First-principles data

At the PET-MAD-S 1.6 (machine-learned potential) level, Ti4Si3Ge (Cm) shows a bulk modulus of 136 GPa.

According to GGA-PBEsol, TaIrZn (Imm2) has a bulk modulus of 238 GPa.

At the PET-OMat-S (machine-learned potential) level, Zr3In (Pmmm) shows a bulk modulus of 88 GPa.

According to rVV10, CoRh3O8 (R-3m) (remark: doubtful) has a bulk modulus of 81 GPa.

According to GGA-PBEsol, InAl4Sb4As (Cm) has a bulk modulus of 54 GPa.

At the GGA-PBEsol level, Ti8ZnPt3 (C2/m) shows a bulk modulus of 163 GPa.

At the GGA-PBEsol level, Ba3Ti2Te6 (I4/mmm) shows a bulk modulus of 36 GPa.

At the GGA-PBEsol level, MgYPdGa (F-43m) shows a bulk modulus of 84 GPa.

At the GGA-PBEsol level, Rb3KNa4S4 (I4mm) shows a bulk modulus of 25 GPa.

At the HSE06 hybrid DFT level, Ni2CuAl3 (P-3m1) shows a bulk modulus of 155 GPa.

At the GGA-PBEsol level, ordered SrSe0.25Te0.75 (Cmmm) shows a bulk modulus of 38 GPa.

According to PET-OMAD-S (machine-learned potential), B2Al2NP3 (C2) has a bulk modulus of 137 GPa.